DFT results

* H at the Σ5 (310)[001] symmetric tilt grain boundary in fcc Ir, with 1.07 solute atoms per square nanometre: DFT-PBEsol (remark: the same calculation in r2SCAN missed its lab check) solute segregation energy from its most stable site in bulk Ir to the most favourable segregation site (negative for exothermic segregation) -0.76 eV